1. cubic Al3Sc (Pm-3m), Ta substituting for Sc at the (111) antiphase boundary, shift vector (1/2)[1-10], taking its bulk site as zero: PBEsol on rescaled r2SCAN geometries (VASP) (remark: not checked against measurements; the reference site may not be converged) E_site at d = 1.2 Å from the fault center (neighbors: 11 Al, 1 Sc) -0.467 eV, segregation energy at a site with 12 aluminum neighbours, 3.5 Å from the fault centre -0.093 eV